DFT results

Crystal  System  Functional  Remark  Result
cubic ZnS (F-43m) with I on 3.12% of the S sites (8.0×10²⁰ cm⁻³)  periodic array of neutral dopants, at the undoped r2SCAN lattice  DFT (r2SCAN)  the same calculation in HSE06 missed its lab check  change in the electron optical mass on including SOC (rigid bands of the undoped host filled with as many electrons) 0.0 %
GaSb (F-43m) with a substitutional magnesium concentration of 1.1×10²¹ cm⁻³ (6.25% of the gallium sublattice)  neutral dopant superlattice, r2SCAN+rVV10 cell parameters of the undoped host  DFT (r2SCAN)  the same calculation in HSE06 missed its lab check  spin-orbit correction to the optical mass of the rigid-band host at equal hole concentration 29 %
2H-MoSe2 (P63/mmc) with Sb on 1% of the Se sites (3.2×10²⁰ cm⁻³)  bulk layered crystal, periodic array of neutral dopants, at the undoped r2SCAN+rVV10 lattice  r2SCAN on r2SCAN+rVV10 geometries  the same calculation in HSE06 missed its lab check  spin-orbit correction to the optical mass of the rigid-band host at equal hole concentration -1 %
InAlP2 (P-4m2) with Si on 6.25% of the P sites (1.4×10²¹ cm⁻³)  ordered alloy, periodic array of neutral dopants, at the undoped r2SCAN lattice  DFT (r2SCAN)  the same calculation in HSE06 missed its lab check  spin-orbit correction to the optical mass of the rigid-band host at equal hole concentration 4 %
F-43m GaSb host with silicon incorporated at 3.12% of the gallium lattice positions (5.5×10²⁰ cm⁻³)  neutral dopant superlattice, r2SCAN+rVV10 cell parameters of the undoped host  DFT (r2SCAN)  the same calculation in HSE06 missed its lab check  change in the electron optical mass on including SOC (rigid bands of the undoped host filled with as many electrons) 1 %
ZnO (space group P63mc) with 1.39% Br occupancy of the O sites (5.9×10²⁰ Br atoms per cm³)  neutral dopants on a regular lattice, r2SCAN cell of the dopant-free crystal  DFT (r2SCAN)  the same calculation in HSE06 missed its lab check  change in the electron optical mass on including SOC (rigid bands of the undoped host filled with as many electrons) 0.0 %
2H-MoS₂ (P63/mmc) with a substitutional Re_Mo density of 3.7×10²⁰ cm⁻³ (2% of the Mo sublattice)  regular array of neutral impurities in a bulk layered crystal clamped at its undoped r2SCAN+rVV10 lattice  r2SCAN on r2SCAN+rVV10 geometries  the same calculation in HSE06 missed its lab check  change in the electron optical mass on including SOC (rigid bands of the undoped host filled with as many electrons) 0.0 %
ZnSe (F-43m) with a substitutional sodium concentration of 1.4×10²¹ cm⁻³ (6.25% of the zinc sublattice)  neutral dopants on a regular lattice, r2SCAN cell of the dopant-free crystal  DFT (r2SCAN)  the same calculation in HSE06 missed its lab check  spin-orbit correction to the optical mass of the rigid-band host at equal hole concentration 26 %
F-43m GaSb host with germanium incorporated at 1.56% of the gallium lattice positions (2.7×10²⁰ cm⁻³)  neutral dopant superlattice, r2SCAN+rVV10 cell parameters of the undoped host  DFT (r2SCAN)  the same calculation in HSE06 missed its lab check  change in the electron optical mass on including SOC (rigid bands of the undoped host filled with as many electrons) 1 %
Si₃Ge (space group P-4m2) in which Tl replaces 6.25% of the Ge atoms (7.5×10²⁰ cm⁻³)  ordered alloy phase, periodic dopants in the neutral charge state, lattice vectors of the r2SCAN-relaxed undoped host  DFT (r2SCAN)  the same calculation in HSE06 missed its lab check  spin-orbit correction to the optical mass of the rigid-band host at equal hole concentration 5 %